First-principles data

CCSD(T)//ωB97X-D3(BJ) run on vapor-phase elimination of atomic Cl from AlCl₃(NH₃) to give AlCl₂(NH₃) (remark: not checked against measurements) finished: bond cleavage energy at 0 K = 5.36 eV
PBE0-D3(BJ)//ωB97X-D3(BJ) run on the gas-phase dissociation ZrF4(NCMe) → ZrF3(NCMe) + F, NCMe: acetonitrile (remark: not checked against measurements) finished: bond cleavage energy at 0 K = 6.55 eV